Calculated properties

* clean TiN(100) surface, Mo(CO)6 adsorbed on a full inhibitor layer of 2,2,6,6-tetramethyl-3,5-heptanedione (enol) (bound by Hthd → C11H19O2* + ½ H2; 1.7 per nm²), less one molecule per cell,, 1.78 nm² periodic slab model: transition-state theory on rev-vdW-DF2//r2SCAN+rVV10 (remark: not checked against measurements; its electronic state is in doubt; with estimated vibrations) Arrhenius activation energy for molecular desorption (250 °C) 1.07 eV, lg(k_des/s⁻¹), molecular desorption, T = 150 °C 6.1, lg(k_des/s⁻¹), molecular desorption, T = 250 °C 8.6, lg(k_des/s⁻¹), molecular desorption, T = 350 °C 10.2
* clean copper (111) surface, (cyclopentadienyl)tris(dimethylamido)hafnium adsorbed on a full inhibitor layer of butyltrihydroxysilane (bound by Si(nBu)(OH)3 → SiC4H11O3* + ½ H2; 5.4 per nm²), 1.48 nm² periodic slab model: r2SCAN+rVV10 (remark: the reference layer relaxed to a lower form) closest Hf···H contact, Hf of the molecule to H of an inhibitor 3.19 Å, precursor Hf height above the top non-hydrogen atom of the undisturbed layer 3.7 Å, Bader charge of the adsorbate 0.01 e
* Si(100)-(2×1), with one OH and one H on each dimer, and every OH on the same side of the row, reaction O-H* + Hf(NEtMe)4 → O-Hf(NEtMe)3* + HNEtMe (Hf(NEtMe)4 = tetrakis(ethylmethylamido)hafnium), 1.18 nm² cell: rev-vdW-DF2//r2SCAN+rVV10 (remark: not checked against measurements) reaction energy before product desorption, relative to the separated reactants -2.36 eV, reaction energy from the separated reactants to the separated products -1.60 eV, desorption energy of the gaseous by-product 0.76 eV
* a-SiO₂ with a surface OH coverage of 4.1 per nm², reaction O-H* + AlH3(NMe3) → O-AlH2(NMe3)* + H2 (AlH3(NMe3) = trihydrido(trimethylamine)aluminium), 1.45 nm² periodic slab, gas held at 10 Pa: transition-state theory on ωB97M-V//r2SCAN+rVV10 (remark: r2SCAN+rVV10 missed its lab check on sticking probabilities; one patch of a glass that a learned potential made; the slab has a lower form) Arrhenius activation energy for reaction from the adsorbed state (250 °C) 0.47 eV, log10[k(250 °C)/s⁻¹] for the adsorbed precursor state reacting 7.2, log kb (base 10, backward reaction, s⁻¹) at 250 °C -6.5, log10 γ (γ = reaction probability per collision) at 250 °C -0.2
* clean tungsten (110) surface, reaction Ta(NMe2)5 → Ta(NMe2)4* + NMe2* (Ta(NMe2)5 = pentakis(dimethylamido)tantalum) at a full inhibitor layer of aniline (bound by aniline → C6H6N* + ½ H2; 2.7 per nm²), less one molecule per cell,, 1.48 nm² periodic slab model: r2SCAN+rVV10 (remark: not checked against measurements; a product has no bond to the surface, and might desorb) reaction energy before product desorption, relative to the separated reactants -0.19 eV
* a-Al₂O₃ with a surface OH coverage of 7.2 per nm², reaction O-H* + GaCl3 → O-GaCl2* + HCl, 1.11 nm² periodic slab, gas held at 10 Pa: transition-state theory on rev-vdW-DF2//r2SCAN+rVV10 (remark: this method missed its lab check on sticking probabilities; includes a surface proton's move; one patch of a glass that a learned potential made; other bonds change too; the saddle covers only part of the step; the slab has a lower form) log10 of net reaction events per site per second at 150 °C, disregarding competing reactions -1.6, log10 of net reaction events per site per second at 250 °C, disregarding competing reactions 1.0, log10 of net reaction events per site per second at 350 °C, disregarding competing reactions 2.7, log10 of net reaction events per site per second at 450 °C, disregarding competing reactions 3.0
* amorphous Si3N4 with 4.3 NH2 and 4.3 NH per nm², reaction N-H* + HfCl4 → N-HfCl3* + HCl at a full inhibitor layer of octylphosphonic acid (bound by OctPO3H2 + NH2* → PC8H18O3* + NH3; 4.3 per nm²), 1.16 nm² cell, gas at 10 Pa: transition-state theory on HSE06-D3(BJ)//r2SCAN+rVV10 (remark: not checked against measurements; from a constrained structure, not a true saddle; its edge-sharing tetrahedra may be unusually reactive; one patch of a glass that a learned potential made; the slab has a lower form; with estimated vibrations) log10[k(250 °C)/s⁻¹] for the adsorbed precursor state reacting -23.4
* (0001) surface of wurtzite CoO bearing 5.7 bridging OH groups per square nanometre, representing cobalt native oxide, reaction O-H* + Mo(C6H6)2 → O-Mo(C6H6)(C6H6·H)*, 1.40 nm² periodic slab model: rev-vdW-DF2//r2SCAN+rVV10 (remark: not checked against measurements; a structure isn't fully relaxed; this method nearly closes the oxide's gap) reaction energy to the adsorbed products relative to the separated reactants (annealed surface) -0.07 eV
* a-HfO₂ with a surface OH coverage of 6.7 per nm², reaction HfCl4 → HfCl3* + Cl* at a full inhibitor layer of isopropanol (bound by iPrOH + OH* → C3H7O* + H2O; 5.0 per nm²), 1.19 nm² periodic slab model: optB88-vdW//r2SCAN+rVV10 (remark: not checked against measurements; includes a rearrangement of the surface; one patch of a glass that a learned potential made; other bonds change too) reaction energy before product desorption, relative to the separated reactants -0.76 eV
* bare cubic TaN(100), distorted, reaction [C2H5O]* + HfCl4 → Cl* + [C2H5O]HfCl3 at a full inhibitor layer of ethanol (bound by EtOH → C2H5O* + ½ H2; 7.8 per nm²), less one molecule per cell,, 1.54 nm² cell: optB88-vdW//r2SCAN+rVV10 (remark: not checked against measurements; in the adsorbed product the ligand only bridges to the surface; its electronic state is in doubt; the ideal slab's distortion is peculiar to this cell) reaction energy before product desorption, relative to the separated reactants 1.37 eV
* clean ruthenium (0001) surface, reaction Ru(tmm)(CO)3 → Ru(tmm)(CO)2* + CO* (Ru(tmm)(CO)3 = tricarbonyl(trimethylenemethane)ruthenium) at a full inhibitor layer of butyl(dimethylamino)dimethylsilane (bound by SiMe2(nBu)(NMe2) → SiC8H20N* + ½ H2; 1.9 per nm²), less one molecule per cell,, 1.57 nm² periodic slab model: optB88-vdW//r2SCAN+rVV10 (remark: not checked against measurements) saddle-point energy relative to the isolated reactants -3.11 eV, Ea from the adsorbed state 0.16 eV, TS energy on the inhibited surface relative to that on the uninhibited surface, each at its best site 0.04 eV, reaction energy before product desorption, relative to the separated reactants -3.14 eV
* a-InGaZnO₄ with a surface OH coverage of 6.9 per nm², reaction MoOCl4 → MoOCl3* + Cl*, 1.16 nm² periodic slab model: HSE06-D3(BJ)//r2SCAN+rVV10 (remark: r2SCAN+rVV10 missed its lab check on barriers; a higher saddle may lie on the way; includes a rearrangement of the surface; one patch of a glass that a learned potential made; other bonds change too; the adsorbed molecule has a nearly broken bond; the slab has a lower form) Ea from the adsorbed state 0.47 eV
* hydroxylated monoclinic ZrO2(-111), with 4.5 bridging OH per nm², carrying the product of O-H* + Ru(EtCp)(dmpd) → O-Ru(EtCp)* + Hdmpd, H2 adsorbed, 1.33 nm² cell, gas at 10 Pa: transition-state theory on r2SCAN+rVV10 (remark: not checked against measurements; includes a rearrangement of the surface) log10 of the equilibrium fractional coverage of the molecular (non-dissociated) precursor state at 250 °C, ignoring its reactions -9.4
* a-WO₃ surface (4.1 OH nm⁻²) representing the native oxide of tungsten, MoCl5 adsorbed on a full inhibitor layer of ethanol (bound by EtOH + OH* → C2H5O* + H2O; 3.4 per nm²), less one molecule per cell,, 1.46 nm² periodic slab model: transition-state theory on r2SCAN+rVV10 (remark: not checked against measurements; one patch of a glass that a learned potential made; with estimated vibrations) Arrhenius activation energy for molecular desorption (400 °C) 0.99 eV, log10 of the prefactor of molecular desorption in s⁻¹ at 400 °C 17.7, lg(k_des/s⁻¹), molecular desorption, T = 250 °C 8.1, lg(k_des/s⁻¹), molecular desorption, T = 400 °C 10.3, lg(k_des/s⁻¹), molecular desorption, T = 550 °C 11.6
* Cu2O(100) with 5.6 bridging OH per nm² (a model of copper's native oxide), carrying the product of Ru(cymene)(chd) → C16H21Ru* + H* (by C-H scission, and then H2O leaves to the gas, taking the surface's OH with it), H2 adsorbed, 1.43 nm² periodic slab model: r2SCAN+rVV10 (remark: the precursor's own reaction is doubtful) closest-contact distance r_min from adsorbate H to surface H 2.17 Å, Bader charge of the adsorbate 0.00 e
* bare W₂N(001) with the tetragonal β-Mo₂N structure, Mo(CO)6 adsorbed, 1.46 nm² periodic slab model: RPBE//r2SCAN+rVV10 (remark: not checked against measurements; a lower, reacted state exists; its electronic state is in doubt; the slab has a lower form) non-dissociative adsorption energy (negative if bound) -0.96 eV